Computed values

BaSr3Pd in I4mm, no. 107 was studied in optPBE-vdW, where its mean density of states in a window of roughly ±0.2 eV centred on EF equals 0.692 states/eV per atom.
Within HSE12s, Co3PtNi2 in C2/m is found to have a mean density of states in a window of roughly ±0.2 eV centred on EF of 0.251 states/eV per atom and a spin polarization near the Fermi level of -20.43 %.
BaPtIn3 in P4/nmm, no. 129 was studied in HSE12s (remark: doubtful), where its mean density of states in a window of roughly ±0.2 eV centred on EF equals 0.490 states/eV per atom.
Within optB88-vdW, the (10-10) surface of BaMgAu2Zn2 in P-3m1 (3.9 Å film) (remark: doubtful) is found to have a mean density of states in a window of roughly ±0.2 eV centred on EF of 0.311 states/eV per atom.